{"formula": "V_O with 2 N substituting for 2 adjacent O, near the amorphous HfO2/amorphous SiO2 interface", "case": "within non-crystalline HfO2, 0.3 Å from interface no. 1", "xc": "HISS", "remark": "one site in one model; a metastable level in HSE06; involves a charge at which two N have bonded as N2 or its anion; includes a wider rearrangement of the stack; its depth differs with its charge; the same calculation in HSE06 missed its lab check", "(+2/+1) charge transition level above the a-HfO2 VBM [eV]": 1.55}
{"formula": "O vacancy with added H near the amorphous HfO2/amorphous Al2O3 interface", "case": "within non-crystalline HfO2, 0.9 Å from interface no. 1", "xc": "r²SCAN", "remark": "one site in one model; the glass itself may hold the carrier; includes a wider rearrangement of the stack; its depth differs with its charge; the same calculation in HSE06 missed its lab check", "(+1/-1) charge transition level above the a-HfO2 VBM [eV]": 3.74}